First-principles data

Q: What does transition-state theory on r2SCAN+rVV10 (no better than guessing on published processes) give for the initial uptake of RuO4 after the inhibitor pivalic acid (100 Pa; a full layer wherever it stays) on clean TiN(100) vs. a-SiO₂ with 4.1 OH/nm² (precursor at 10 Pa) (remark: this method missed its lab check on sticking probabilities; first steps on ideal surfaces, not a film's selectivity; one patch of a glass that a learned potential made; the slab has a lower form; this approach missed its lab check on selectivity; uptake on TiN(100) is rough)?
A: The orders of magnitude in uptake-rate ratio, TiN(100) over SiO₂, at 250 °C is 5.7.